Relaxed structures from a DFT study of Cu on Al's site at the Sb core of the 30° Shockley partial in AlSb (F-43m)

They can include metastable forms and reference structures, such as a clean host or a free molecule. Learned potentials proposed many of the starting structures, and made any amorphous part.

The defect in the dipole's cell (Al287CuSb288, charge -1, net moment 1 μB), relaxed in r2SCAN:
576
Lattice="23.3494 -21.4254 1.0394 22.1577 21.4254 -0.9375 0 0 17.4789" pbc="T T T"
Sb 13.611 10.248 -0.397
Al 16.152 11.131 -0.261
Al 31.294 11.148 -0.333
Sb 18.731 6.684 -0.211
Sb 26.311 6.669 -0.179
Al 21.259 7.562 -0.176
Al 28.825 7.557 -0.239
Sb 21.228 10.235 -0.19
Sb 28.791 10.229 -0.243
Al 23.753 11.12 -0.186
Sb 16.182 13.813 -0.233
Al 18.722 14.698 -0.155
Al 26.269 14.682 -0.18
Sb 23.871 3.105 -0.091
Al 18.798 4.011 -0.14
Al 26.385 3.997 -0.118
Sb 23.751 13.792 -0.146
Sb 26.29 17.348 -0.094
Sb 18.791 17.375 -0.062
Al 23.997 0.432 0.039
Al 16.564 0.459 0.042
Al 21.331 18.282 -0.035
Sb 14.11 -0.479 0.122
Al 14.127 -3.157 0.288
Al 29.269 -3.119 0.254
Sb 31.911 -7.564 0.425
Sb 34.463 -3.909 0.417
Al 11.677 -6.84 0.498
Al 34.443 -6.614 0.526
Sb 11.694 -4.21 0.509
Sb 9.133 -7.624 0.638
Al 6.633 -3.161 0.744
Al 37.025 -3.064 0.912
Sb 6.776 -0.516 1.01
Al 4.327 0.447 1.088
Sb 44.901 -0.464 1.172
Al 42.404 0.448 1.235
Sb 4.646 3.114 1.344
Sb 37.194 -0.403 1.368
Al 7.238 3.925 1.491
Sb 7.256 6.635 1.527
Al 37.58 4.082 1.617
Sb 37.62 6.745 1.654
Al 9.792 7.538 1.714
Sb 12.44 3.083 1.841
Sb 35.073 3.26 1.809
Al 32.586 7.625 1.803
Sb 32.567 10.285 1.828
Al 12.343 11.171 1.764
Sb 10.322 -0.555 1.929
Sb 14.913 6.686 1.87
Sb 30.095 6.68 1.938
Sb 17.43 10.248 1.937
Al 14.959 4.007 1.952
Al 30.159 4.004 2.004
Sb 22.527 6.671 2.017
Al 17.447 7.57 1.96
Al 25.048 7.558 2.007
Sb 25.015 10.23 1.996
Al 19.963 11.13 1.993
Al 27.532 11.12 1.951
Sb 19.977 13.807 2.033
Sb 27.525 13.789 1.986
Al 22.506 14.698 2.05
Sb 32.74 -0.452 2.119
Sb 20.075 3.115 2.069
Sb 27.653 3.107 2.07
Al 22.597 3.998 2.082
Sb 22.559 17.373 2.143
Al 25.083 18.283 2.12
Sb 25.301 -0.46 2.219
Al 12.757 0.438 2.219
Al 20.231 0.446 2.242
Al 27.811 0.434 2.181
Sb 17.724 -0.447 2.288
Sb 20.407 -18.297 2.399
Al 22.931 -17.397 2.367
Sb 22.998 -14.719 2.446
Al 22.99 -6.69 2.45
Sb 22.927 -4.016 2.374
Al 17.868 -3.119 2.398
Al 25.449 -3.131 2.381
Al 17.974 -13.804 2.507
Al 25.53 -13.835 2.464
Sb 25.55 -11.154 2.488
Sb 17.977 -11.133 2.531
Al 28.084 -10.27 2.538
Al 20.495 -10.249 2.485
Sb 20.469 -7.575 2.464
Sb 28.074 -7.589 2.503
Al 15.414 -6.697 2.544
Sb 15.367 -4.023 2.489
Sb 30.564 -4.012 2.481
Al 33.09 -3.076 2.533
Al 30.605 -6.691 2.584
Al 10.362 -3.174 2.586
Al 35.055 0.721 2.618
Sb 33.167 -11.186 2.694
Al 12.933 -10.278 2.671
Sb 12.915 -7.615 2.703
Sb 35.715 -7.556 2.742
Al 7.874 -6.731 2.836
Sb 7.875 -4.074 2.897
Al 38.264 -6.699 2.981
Cu 8.17 0.459 2.97
Sb 38.324 -4.02 3.071
Al 40.888 -3.142 3.171
Sb 3.084 -0.464 3.255
Al 0.597 0.454 3.304
Sb 41.151 -0.472 3.401
Al 38.655 0.402 3.504
Sb 8.555 2.94 3.646
Sb 38.804 3.104 3.751
Sb 11.088 6.624 3.924
Al 36.367 7.616 3.859
Al 11.046 3.917 3.952
Al 33.869 4.182 4.005
Sb 33.829 6.821 3.994
Al 13.612 7.561 4.032
Sb 13.616 10.256 3.974
Al 31.308 11.149 4.032
Al 28.834 7.57 4.127
Sb 28.798 10.242 4.124
Al 16.153 11.142 4.111
Sb 16.174 13.825 4.142
Sb 16.252 3.116 4.178
Sb 31.426 3.108 4.176
Al 18.786 4 4.235
Al 26.386 3.998 4.248
Sb 18.724 6.676 4.16
Sb 26.32 6.672 4.188
Al 21.254 7.561 4.195
Sb 21.231 10.237 4.179
Al 23.757 11.128 4.184
Sb 23.768 13.805 4.221
Al 18.714 14.702 4.22
Al 26.289 14.707 4.185
Al 31.52 0.412 4.329
Sb 23.875 3.108 4.275
Sb 18.771 17.378 4.321
Sb 26.348 17.382 4.27
Al 21.309 18.282 4.341
Sb 21.533 -0.454 4.414
Sb 29.019 -0.461 4.411
Al 24.037 0.437 4.395
Al 16.383 0.451 4.433
Sb 24.176 -18.294 4.546
Al 21.656 -3.126 4.55
Sb 13.851 -0.461 4.532
Al 19.15 -17.4 4.599
Al 26.725 -17.408 4.567
Sb 26.791 -14.725 4.65
Al 21.737 -13.826 4.638
Sb 24.259 -7.584 4.644
Al 19.206 -6.689 4.65
Sb 19.145 -4.017 4.579
Sb 26.73 -4.027 4.589
Al 29.255 -3.124 4.631
Sb 19.216 -14.719 4.674
Al 29.335 -13.842 4.721
Sb 29.363 -11.153 4.735
Sb 21.752 -11.147 4.667
Al 16.719 -10.25 4.727
Al 24.278 -10.261 4.667
Sb 16.694 -7.581 4.712
Al 26.788 -6.702 4.673
Al 14.078 -3.128 4.66
Sb 14.212 -11.154 4.822
Sb 31.916 -7.559 4.793
Sb 11.562 -3.966 4.85
Sb 34.483 -3.906 4.782
Al 31.902 -10.256 4.853
Al 11.614 -6.665 4.86
Al 34.45 -6.612 4.892
Sb 9.126 -7.609 5.003
Al 6.695 -3.07 5.107
Sb 6.983 -0.39 5.117
Al 35.115 0.72 5.233
Al 37.066 -3.097 5.26
Al 4.466 0.438 5.403
Sb 44.821 -0.461 5.566
Al 42.325 0.45 5.642
Sb 37.43 -0.47 5.717
Sb 4.661 3.121 5.697
Al 7.239 3.988 5.73
Sb 7.256 6.677 5.869
Al 37.607 4.084 5.955
Sb 37.63 6.746 6.023
Sb 35.117 3.237 6.133
Al 9.798 7.548 6.067
Al 12.344 11.177 6.133
Sb 12.401 3.058 6.217
Sb 14.901 6.667 6.245
Al 32.58 7.634 6.205
Sb 32.565 10.292 6.209
Al 14.941 3.981 6.334
Al 30.149 4.009 6.341
Sb 30.089 6.685 6.306
Al 17.438 7.559 6.331
Sb 17.428 10.239 6.304
Al 27.531 11.117 6.32
Sb 20.081 3.115 6.435
Sb 27.645 3.108 6.439
Al 22.602 3.998 6.45
Sb 22.53 6.672 6.385
Al 25.05 7.557 6.372
Sb 25.014 10.23 6.364
Al 19.962 11.125 6.361
Sb 19.982 13.802 6.397
Sb 27.516 13.786 6.358
Al 22.51 14.699 6.413
Sb 32.96 -0.391 6.472
Sb 22.567 17.374 6.501
Al 25.091 18.29 6.467
Sb 17.748 -0.453 6.581
Sb 25.27 -0.464 6.61
Al 20.25 0.445 6.572
Al 27.769 0.434 6.582
Al 22.916 -17.394 6.737
Sb 22.923 -4.019 6.75
Sb 20.388 -18.296 6.773
Sb 22.992 -14.716 6.817
Al 25.523 -13.824 6.829
Sb 20.467 -7.575 6.839
Al 22.988 -6.692 6.823
Sb 15.368 -4.032 6.824
Sb 30.589 -3.99 6.845
Al 17.869 -3.124 6.75
Al 25.444 -3.134 6.755
Al 12.646 0.434 6.783
Al 17.981 -13.801 6.873
Sb 17.979 -11.131 6.905
Sb 25.551 -11.145 6.856
Al 28.086 -10.26 6.908
Al 20.496 -10.248 6.857
Sb 28.083 -7.577 6.873
Al 15.42 -6.704 6.896
Al 33.121 -3.041 6.89
Al 12.932 -10.278 7.002
Sb 12.915 -7.616 6.987
Al 30.618 -6.674 6.951
Sb 33.169 -11.178 7.063
Sb 35.712 -7.551 7.116
Al 7.862 -6.736 7.203
Al 10.366 -3.259 7.167
Sb 7.849 -4.072 7.277
Al 38.258 -6.693 7.364
Sb 38.305 -4.012 7.47
Sb 3.113 -0.453 7.545
Al 7.952 0.482 7.487
Al 40.866 -3.131 7.555
Al 0.623 0.458 7.626
Sb 10.342 -0.644 7.784
Sb 41.057 -0.454 7.824
Al 38.553 0.477 7.965
Sb 8.46 3.102 7.973
Sb 38.787 3.152 8.136
Al 36.364 7.621 8.224
Al 11.048 3.917 8.326
Al 33.869 4.059 8.347
Sb 11.065 6.622 8.293
Sb 13.611 10.25 8.342
Sb 33.854 6.731 8.351
Al 13.601 7.554 8.4
Al 31.291 11.152 8.401
Sb 16.277 3.115 8.545
Sb 31.392 3.135 8.533
Sb 18.731 6.684 8.529
Al 28.826 7.557 8.5
Sb 21.231 10.238 8.549
Sb 28.79 10.229 8.494
Al 16.153 11.131 8.478
Sb 16.182 13.814 8.507
Al 31.606 0.472 8.615
Sb 23.871 3.104 8.647
Al 18.799 4.011 8.601
Al 26.385 3.997 8.621
Sb 26.311 6.669 8.56
Al 21.26 7.564 8.564
Al 23.756 11.125 8.554
Sb 23.756 13.8 8.593
Al 18.722 14.699 8.584
Al 26.274 14.694 8.557
Sb 26.299 17.367 8.64
Sb 29.098 -0.451 8.745
Sb 18.79 17.376 8.678
Al 21.329 18.283 8.704
Sb 21.485 -0.454 8.793
Al 23.997 0.432 8.777
Al 16.562 0.456 8.778
Sb 24.181 -18.29 8.904
Al 26.725 -17.393 8.91
Sb 19.128 -4.013 8.949
Al 21.642 -3.125 8.92
Sb 14.105 -0.485 8.854
Al 19.149 -17.393 8.978
Sb 19.215 -14.714 9.048
Sb 26.79 -14.715 9.011
Al 21.736 -13.823 9.01
Sb 21.756 -11.145 9.038
Al 24.282 -10.258 9.039
Sb 24.266 -7.581 9.013
Al 19.193 -6.688 9.021
Al 26.795 -6.695 9.042
Sb 26.741 -4.018 8.956
Al 14.133 -3.165 9.025
Al 29.269 -3.119 8.994
Al 29.335 -13.841 9.082
Sb 29.363 -11.153 9.105
Al 16.708 -10.251 9.097
Sb 16.678 -7.579 9.084
Sb 14.19 -11.133 9.188
Al 31.9 -10.256 9.222
Sb 31.912 -7.559 9.165
Al 11.68 -6.856 9.226
Sb 11.701 -4.228 9.223
Sb 34.464 -3.907 9.157
Al 34.444 -6.611 9.266
Sb 9.129 -7.617 9.364
Al 6.643 -3.137 9.493
Al 37.026 -3.062 9.652
Sb 6.698 -0.447 9.653
Al 4.248 0.48 9.794
Sb 44.893 -0.461 9.914
Al 42.398 0.448 9.978
Sb 37.197 -0.402 10.11
Sb 4.611 3.139 10.071
Al 7.184 4.002 10.149
Sb 7.24 6.685 10.249
Al 37.581 4.083 10.357
Sb 37.62 6.746 10.394
Al 9.791 7.544 10.445
Sb 35.073 3.261 10.549
Al 32.586 7.623 10.539
Al 12.343 11.172 10.503
Sb 12.439 3.075 10.567
Sb 14.911 6.682 10.609
Sb 32.567 10.283 10.56
Sb 10.425 -0.662 10.713
Al 14.965 4.003 10.693
Al 30.159 4.003 10.742
Sb 30.095 6.679 10.676
Al 17.446 7.568 10.7
Al 25.048 7.557 10.746
Sb 17.43 10.246 10.676
Sb 25.014 10.23 10.734
Al 19.963 11.13 10.732
Al 27.532 11.117 10.689
Sb 27.522 13.787 10.723
Sb 20.077 3.114 10.808
Sb 27.653 3.106 10.808
Al 22.598 3.998 10.821
Sb 22.527 6.671 10.757
Sb 19.978 13.807 10.772
Al 22.507 14.699 10.789
Sb 32.742 -0.451 10.859
Al 27.811 0.434 10.92
Sb 22.56 17.374 10.882
Al 25.085 18.281 10.855
Sb 25.301 -0.462 10.957
Sb 17.728 -0.45 11.021
Al 12.813 0.445 10.976
Al 20.234 0.445 10.979
Sb 20.404 -18.296 11.138
Al 22.927 -17.393 11.103
Sb 22.927 -4.018 11.113
Al 17.872 -3.123 11.136
Al 25.449 -3.133 11.121
Sb 22.995 -14.716 11.186
Al 17.975 -13.804 11.246
Al 25.526 -13.829 11.201
Sb 25.549 -11.15 11.228
Al 20.495 -10.249 11.225
Sb 20.469 -7.576 11.203
Sb 28.073 -7.586 11.245
Al 22.99 -6.692 11.19
Sb 15.372 -4.03 11.225
Sb 30.564 -4.011 11.221
Sb 17.977 -11.133 11.271
Al 28.082 -10.266 11.279
Al 15.418 -6.704 11.28
Al 30.605 -6.689 11.325
Al 10.395 -3.275 11.34
Al 33.09 -3.075 11.273
Sb 33.166 -11.182 11.434
Al 12.935 -10.284 11.406
Sb 12.918 -7.623 11.435
Al 35.056 0.721 11.359
Sb 35.715 -7.554 11.482
Al 7.874 -6.749 11.57
Sb 7.881 -4.087 11.628
Al 38.265 -6.699 11.721
Al 8.153 0.455 11.737
Sb 38.325 -4.02 11.812
Al 40.888 -3.141 11.912
Sb 3.079 -0.463 11.989
Al 0.59 0.455 12.047
Sb 41.154 -0.472 12.147
Al 38.657 0.402 12.248
Sb 8.502 3.077 12.323
Sb 38.805 3.105 12.492
Al 36.366 7.617 12.6
Al 11.079 3.906 12.69
Al 33.869 4.183 12.744
Sb 11.075 6.613 12.661
Sb 33.828 6.822 12.732
Sb 13.611 10.248 12.713
Al 13.608 7.551 12.771
Al 31.31 11.139 12.768
Sb 16.256 3.114 12.918
Sb 31.426 3.108 12.915
Sb 18.724 6.676 12.9
Sb 26.32 6.671 12.927
Al 21.254 7.56 12.935
Al 28.833 7.568 12.866
Sb 21.231 10.236 12.918
Sb 28.797 10.238 12.862
Al 16.15 11.137 12.85
Al 23.756 11.126 12.924
Sb 16.173 13.821 12.881
Al 26.289 14.695 12.927
Sb 23.876 3.106 13.014
Al 18.789 4 12.974
Al 26.387 3.997 12.987
Sb 23.766 13.802 12.961
Al 18.714 14.7 12.96
Sb 26.341 17.372 13.008
Al 24.038 0.436 13.134
Al 31.52 0.412 13.068
Sb 18.773 17.377 13.06
Al 21.311 18.281 13.081
Sb 21.534 -0.455 13.153
Sb 29.019 -0.461 13.151
Al 16.405 0.448 13.175
Sb 24.169 -18.292 13.285
Al 19.151 -17.399 13.341
Al 26.711 -17.393 13.306
Sb 19.146 -4.018 13.319
Sb 26.729 -4.028 13.33
Al 21.657 -3.127 13.289
Sb 13.88 -0.469 13.282
Sb 19.217 -14.718 13.416
Sb 26.785 -14.715 13.391
Al 21.737 -13.826 13.381
Sb 21.752 -11.147 13.409
Al 24.279 -10.262 13.411
Sb 24.258 -7.584 13.385
Al 19.206 -6.69 13.39
Al 26.789 -6.703 13.416
Al 14.094 -3.139 13.4
Al 29.254 -3.124 13.371
Al 29.328 -13.836 13.466
Sb 29.362 -11.149 13.478
Al 16.719 -10.251 13.467
Sb 16.694 -7.582 13.453
Sb 31.916 -7.559 13.533
Sb 34.482 -3.906 13.522
Sb 14.211 -11.152 13.564
Al 31.902 -10.256 13.594
Al 11.625 -6.694 13.603
Al 34.45 -6.613 13.632
Sb 11.587 -4.002 13.609
Sb 9.131 -7.622 13.737
Al 6.709 -3.156 13.865
Al 37.066 -3.097 14
Sb 6.971 -0.478 13.98
Al 35.115 0.721 13.974
Al 4.45 0.444 14.128
Sb 44.834 -0.463 14.316
Al 42.333 0.449 14.388
Sb 4.647 3.118 14.433
Sb 37.428 -0.47 14.458
Al 7.21 3.981 14.522
Sb 7.254 6.669 14.61
Al 37.607 4.085 14.696
Sb 37.629 6.747 14.763
Al 9.798 7.54 14.814
Sb 35.116 3.239 14.872
Al 32.58 7.634 14.945
Al 12.342 11.173 14.873
Sb 12.4 3.051 14.963
Sb 14.899 6.665 14.984
Sb 30.089 6.685 15.046
Sb 17.426 10.238 15.043
Sb 32.564 10.292 14.95
Al 14.942 3.98 15.072
Al 30.148 4.01 15.081
Sb 22.529 6.67 15.124
Al 17.437 7.558 15.07
Al 25.05 7.554 15.112
Sb 25.012 10.226 15.103
Al 19.961 11.124 15.101
Al 27.53 11.11 15.06
Sb 19.981 13.801 15.137
Sb 27.516 13.777 15.1
Sb 32.959 -0.391 15.212
Sb 20.082 3.114 15.175
Sb 27.645 3.107 15.179
Al 22.603 3.997 15.189
Al 22.51 14.697 15.154
Sb 22.57 17.373 15.24
Al 25.097 18.283 15.213
Sb 17.757 -0.454 15.328
Sb 25.269 -0.464 15.35
Al 20.256 0.445 15.313
Al 27.769 0.434 15.321
Sb 20.391 -18.296 15.515
Al 22.92 -17.396 15.484
Sb 22.922 -4.019 15.49
Al 17.872 -3.125 15.492
Al 25.443 -3.134 15.495
Al 12.665 0.426 15.521
Sb 22.993 -14.718 15.56
Al 17.98 -13.801 15.614
Al 25.525 -13.827 15.579
Sb 17.978 -11.13 15.646
Sb 25.552 -11.148 15.6
Al 20.495 -10.248 15.598
Sb 20.466 -7.575 15.58
Sb 28.084 -7.582 15.616
Al 15.421 -6.705 15.638
Al 22.988 -6.692 15.564
Sb 15.373 -4.033 15.572
Sb 30.589 -3.99 15.585
Al 33.121 -3.041 15.63
Al 12.932 -10.28 15.748
Al 28.088 -10.266 15.656
Sb 12.917 -7.618 15.742
Al 30.617 -6.675 15.692
Sb 33.168 -11.185 15.802
Sb 35.711 -7.554 15.855
Al 7.871 -6.771 15.947
Al 10.374 -3.278 15.911
Sb 7.867 -4.12 16.032
Al 38.258 -6.695 16.103
Sb 38.305 -4.013 16.209
Al 40.866 -3.133 16.294
Sb 3.159 -0.463 16.301
Al 7.99 0.442 16.325
Al 0.654 0.45 16.374
Sb 10.379 -0.667 16.495
Sb 41.058 -0.456 16.564
Al 38.553 0.477 16.705
Sb 8.464 3.077 16.73
Sb 38.788 3.152 16.876
Sb 11.065 6.615 17.036
Al 36.363 7.622 16.966
Al 11.052 3.909 17.081
Al 33.868 4.06 17.087
Sb 33.853 6.732 17.092
Al 13.6 7.552 17.142
Sb 16.276 3.117 17.285
Sb 31.391 3.135 17.273
Al 31.605 0.472 17.355
Sb 21.486 -0.453 17.536
Sb 29.097 -0.451 17.485
Sb 24.191 -18.296 17.648
Al 19.15 -17.393 17.719
Al 26.739 -17.411 17.678
Sb 19.128 -4.012 17.692
Sb 26.74 -4.018 17.696
Al 21.642 -3.124 17.661
Sb 19.215 -14.714 17.787
Sb 26.797 -14.729 17.756
Al 29.346 -13.868 17.845
Al 21.736 -13.824 17.752
Sb 21.756 -11.146 17.778
Al 24.282 -10.259 17.781
Al 16.706 -10.25 17.838
Sb 16.677 -7.577 17.827
Sb 24.266 -7.581 17.753
Al 19.192 -6.686 17.762
Al 26.795 -6.695 17.782
Sb 29.367 -11.173 17.85
Sb 14.189 -11.133 17.933
Al 31.9 -10.262 17.963
